HSE06 gives the (110) face of Ca₄O₃F₂ in C2/m (12.6 Å thin film) an ionization potential of 4.75 eV.

MACE-MPA-0 (machine-learned potential) gives the (10-10) face of CrRhAs in P-62m (16.6 Å thin film) (remark: not the ground state) a specific surface energy of 1.20 J m-2.

LDA gives the (10-10) face of CaSb in P6₃/mmc (16.4 Å thin film) (remark: doubtful: the cells may differ in a second way, such as a distortion that only some of them made, so their differences needn't come from the stated change) a specific surface energy of 0.58 J m-2.

r²SCAN predicts that the (101) face of Hf₅Ru₄Ni in P4/mmm (12.5 Å thin film) (remark: doubtful: the cells may differ in a second way, such as a distortion that only some of them made, so their differences needn't come from the stated change) has a specific surface energy of 2.79 J m-2.

r²SCAN predicts that a Zn substitutional on Al in Hf₃AlN₂ in P6₃/mmc (1-in-8 replacement) has a substitution energy E_sub of 0.92 eV.

r²SCAN gives a neutral O vacancy (site 1 of 4) in Ag3MnP2O8 in P-1 (42-atom cell, from the pure elements) an energy of formation of 4.24 eV.

MACE-MPA-0 (machine-learned potential) predicts that In substituting for Pd in Pd2B in Pnnm (1 in 16) (remark: doubtful: it relaxed to a cell whose proportions differ from the given one's by over 8%) has a substitution energy E_sub of 1.55 eV.

HSE06 gives V₂Cr₃ in I4/mmm a near-Fermi-level density of states (DOS, window half-width ≈ 0.4 eV) of 0.578 states/eV per atom.

r²SCAN predicts that Y₈CoIr₃Pd₂ in Pm has a calculated electronic band gap of 0.00 eV.

r²SCAN gives Fe substituting for V (site 4 of 5) in V12AuSi3 in Pmmm (1 in 24) a near-Fermi-level density of states (DOS, window half-width ≈ 0.4 eV) of 1.059 states/eV per atom.

r²SCAN predicts that a neutral Al-on-Hf antisite in Al₄HfZr₂C₆ in R-3m (52-site supercell) has a near-Fermi-level density of states (DOS, window half-width ≈ 0.4 eV) of 0.175 states/eV per atom.

r2SCAN+D3(BJ) predicts that a neutral vacancy on the Cd sublattice (site 1 of 2) in CdHg₂Te₃ in P3m1 (36-atom host supercell, chemical potentials taken from the elemental phases) (remark: doubtful: it includes the strain energy of another functional's geometry) has an energy of formation of 2.56 eV.

PET-OMat-S (machine-learned potential) predicts that a Pd substitutional on Au (site 2 of 4) in Au₉AgIn₂ in P4/mmm (1-in-18 replacement) has a substitution energy E_sub of -0.70 eV.

HSE06 gives the (001) face of Ti₃MoC₃ in Cmcm (6.4 Å thin film) a near-Fermi-level density of states (DOS, window half-width ≈ 0.2 eV) of 0.273 states/eV per atom.

r²SCAN gives Ta₃Nb₄ in I4/mmm a near-Fermi-level density of states (DOS, window half-width ≈ 0.4 eV) of 1.342 states/eV per atom.

HSE06 gives an In substitutional on Bi in Ni₅GaBi in P4/mmm (1-in-4 replacement) a near-Fermi-level density of states (DOS, window half-width ≈ 0.4 eV) of 0.430 states/eV per atom.

r2SCAN+rVV10 predicts that CoIn₆Bi₂ in P-62m has a near-Fermi-level density of states (DOS, window half-width ≈ 0.2 eV) of 0.551 states/eV per atom.

r2SCAN+D3(BJ) predicts that a neutral vacancy on the Hg sublattice (site 1 of 2) in Hg₂Zn₅S₆Te in R3m (42-site supercell) (remark: doubtful) has a total spin moment per cell of 0.493 μB and a max. atomic spin moment ms of 0.070 μB.

r²SCAN predicts that a neutral vacancy on the Fe sublattice in Fe₂GaSi in P4/mmm (32-site supercell) (remark: doubtful) has a near-Fermi-level density of states (DOS, window half-width ≈ 0.4 eV) of 0.389 states/eV per atom, a spin polarization P close to the Fermi level of -20.10 %, a total spin moment per cell of 4.089 μB and a max. atomic spin moment ms of 1.903 μB.

rVV10 gives a Br substitutional on Te (next to 3 Sc) in Sc₂GeSb₂Te₇ in P-3m1 (1-in-21 replacement) (remark: doubtful) a total spin moment per cell of 0.994 μB and a max. atomic spin moment ms of 0.203 μB.

HISS predicts that the (11-20) face of ScCuOS in R-3m (7.2 Å thin film) has a calculated electronic band gap of 2.68 eV.

r²SCAN gives a F substitutional on O (site 3 of 4) in Mg₃Zn₄O₇ in C2 (1-in-14 replacement) a substitution energy E_sub of 0.56 eV.

PBEsol gives La substituting for Ba in Ba2MgGa7 in P-4m2 (25% La) (remark: doubtful) a near-Fermi-level density of states (DOS, window half-width ≈ 0.4 eV) of 0.320 states/eV per atom.

SCAN+rVV10 gives the (010) face of ZrMnGe in Pnma (3.7 Å thin film) a near-Fermi-level density of states (DOS, window half-width ≈ 0.2 eV) of 0.629 states/eV per atom, a spin polarization P close to the Fermi level of -43.99 % and a max. atomic spin moment ms of 3.762 μB.